Computed values

Pb2La2S3OCl2 [No. 6] by LDA (remark: doubtful: it includes the strain energy of another functional's geometry) → formation energy -1.83 eV per atom
MgGa2SiSb4 [I-42m] by PBEsol → formation energy -0.06 eV per atom